First-principles data

Calculations on YScIr2 [Cmmm, orthorhombic] with r2SCAN yield a ħω_p (intraband, unscreened) of 4.79 eV, a minimum Drude plasma frequency over polarization directions of 4.19 eV, a lowest plasmon energy of 12.54 eV, a −ε1/ε2 at 633 nm of 0.93, an αs (opaque sample) of 36 % and a fraction of daylight transmitted by a 10-nm-thick film of 47 %.